DFT results

According to DFT-r2SCAN, Tb3SbO7 (No. 63) has a bulk over shear modulus of 1.80, a longitudinal sound speed of 6.13 km/s, a transverse sound speed of 3.46 km/s, a mean sound speed of 3.85 km/s, a Debye temperature of 483 K and a minimum lattice thermal conductivity of 1.3 W/(m K).
At the DFT-r2SCAN level, Sr3Zn3Al2 (No. 63) (remark: metallic, and in good metals electrons carry most of the heat) shows a bulk over shear modulus of 1.57, a longitudinal sound speed of 4.05 km/s, a transverse sound speed of 2.37 km/s, a mean sound speed of 2.63 km/s, a Debye temperature of 264 K and a minimum lattice thermal conductivity of 0.56 W/(m K).